Calculated properties

When Na3AgH4O4 (Cm) is calculated with r2SCAN (remark: doubtful: it includes the strain energy of another functional's geometry), the E_f is -1.2 eV/atom.

We ran r2SCAN on Sn3GeO4 (Cm) (remark: doubtful: it includes the strain energy of another functional's geometry) and found that its E_f is -1.2 eV/atom.